Calculated properties

| compound | space group | theory | density of states within about 0.2 eV of the Fermi level [states/eV per atom] | mean Fermi velocity [10⁵ m/s] |
|---|---|---|---|---|
| orthorhombic TiZr2N | No. 71 | optPBE-vdW | 0.812 | 2.785 |